Calculated properties

Q: What does Tersoff (force field) give for the (010) face of silicon(IV) oxide (SiO2) in No. 9 (4.4-Å-thick slab)?
A: The surface energy is 2.0 J/m2.
In experiments on SiO2 (phase not stated), the mean surface energy is 0.287 J/m² (surface free energy in vacuo).

Task: estimate the SevenNet-0 (machine-learned potential) result for Be3 S4 Se2 Zn3 in No. 8.
Answer: bulk modulus 72 GPa